Formula & Space group & Theory & Result \\
\hline
Rh4Ba3Ge16 & No. 139 & r²SCAN & mean Bader atomic volume of barium 25.6 Å3; mean Bader atomic volume of rhodium 19.9 Å3; mean Bader atomic volume of germanium 20.1 Å3 \\
Y4CuBi & P21/m & r²SCAN & mean Bader atomic volume of yttrium 22.5 Å3; mean Bader atomic volume of copper 34.3 Å3; mean Bader atomic volume of bismuth 46.3 Å3 \\
MnY4Ge8 & No. 25 & r²SCAN & mean Bader atomic volume of yttrium 15.8 Å3; mean Bader atomic volume of manganese 14.1 Å3; mean Bader atomic volume of germanium 24.1 Å3 \\
Na2FeSnP3O12 & No. 5 & r2SCAN+U & mean Bader atomic volume of sodium 8.7 Å3; mean Bader atomic volume of iron 7.5 Å3; mean Bader atomic volume of tin 9.4 Å3; mean Bader atomic volume of phosphorus 2.8 Å3; mean Bader atomic volume of oxygen 16.1 Å3 \\